formula; symmetry; system; method; remark; formation energy from the elements [eV/atom]
HfSnS2Se2; C2/m; -; r²SCAN; doubtful: it includes the strain energy of another functional's geometry; -1.00
trigonal Rh3Zn2Bi; P-3m1; -; GGA-PBEsol; -; -0.24
Ru4Pt; Immm; -; LAK; doubtful: it includes the strain energy of another functional's geometry; 0.04
tetragonal Ta4AlPb; I422; -; vdW-DF3-opt2; doubtful: it includes the strain energy of another functional's geometry; 0.33
tetragonal HfCdMg2; P4/mmm; -; HSE; -; 0.05
rhombohedral MgMnIn4Se8; R3m; -; SCAN+rVV10; "not the ground state; doubtful: it includes the strain energy of another functional's geometry"; -0.75
WVSi3C5; P3m1; -; GGA-PBEsol; -; 0.11
rhombohedral RbIF6; R-3m; -; GGA-PBEsol; -; -2.04
Fe7Ru; Fm-3m; -; GGA-PBEsol; -; 0.09
Hf5Pd2; I4/mmm; -; mBEEF; doubtful: it includes the strain energy of another functional's geometry; -0.34
Na3Ba3As2Bi; P-62m; -; HSE; -; -0.97
BaSrLa2CoTe2O12; R3; -; GGA-PBEsol; -; -2.22
hexagonal CoReAs2; P6_3/mmc; -; HSE; -; 0.04
Na2TaNbO6; R3; -; HSE; -; -2.66
rhombohedral PbMo6C3Ge4; R3m; -; PET-MAD-S 1.6 (machine-learned potential); -; 0.62
monoclinic Cr3Ge5Se2Te6; Cm; -; PET-OMat-S (machine-learned potential); -; -0.08
YSc2InN; P4/mmm; -; GGA-PBEsol; -; -1.18
tetragonal CaCu2GeSe4; I-4; -; PET-OMat-S (machine-learned potential); -; -0.58
rhombohedral NaGeP; R3m; -; r²SCAN; -; -0.37
MgGa2Te4; I422; -; LDA; -; -0.31
monoclinic CH3F; P2_1/c; -; rVV10; -; -0.62
MnCo2In; Fm-3m; -; PET-OMat-S (machine-learned potential); -; 0.04
CdHg2Te3; Cmc21; -; r²SCAN; -; -0.31
Nb5WCo4; P4/mmm; -; HSE; -; 0.31
orthorhombic MgSnZn2O4; Imm2; -; SevenNet-0+D3(BJ) (machine-learned potential); -; -1.45
SrCa2Te3; C2/m; C2/m order; optPBE-vdW; -; -1.76
PdCu2Al; P4/mmm; -; SCAN+rVV10; -; -0.48
orthorhombic YCoMn; Pmma; -; HSE; doubtful: a missing or small moment may come from starting with too little spin, or none; 0.90
tetragonal AuHg2AlS4; I-42m; -; HSE; -; -0.45
Ca2Cd3Cu2; C2/m; -; PET-OMat-S (machine-learned potential); -; -0.23
orthorhombic ScGe2 (scandium digermanide); Cmcm; -; GAM; doubtful: it relaxed to a cell whose proportions differ from the given one's by over 8%; -0.45
rhombohedral ordered Cd0.5Zn0.5S0.75Se0.25; R3m; -; WC; doubtful: it includes the strain energy of another functional's geometry; -0.67